DFT results

According to rev-vdW-DF2, the dissociation of adsorbed SiH4 into adsorbed SiH3 and H on O-precovered Mo(110) (8.0 O atoms per nm²) (cell cross-section 1.12 nm^2) (remark: this method missed its lab check on clean surfaces' barriers; the layer rearranges into a higher form than its reference, and a lower one may exist; the clean surface's value is doubtful; the top lies below the separated reactants or products) has an ETS(covered) − ETS(clean), both relative to the gas phase of 0.50 eV.